BaInGe in P3m1; DFT-r2SCAN; E_f -0.6 eV/atom
La2Ni4AgP3 in P-4m2, neutral Ni vacancy (site 1 of 3), 30-atom cell, from the pure elements; DFT-HSE06 (remark: doubtful: it includes the strain energy of another functional's geometry); formation energy 0.8 eV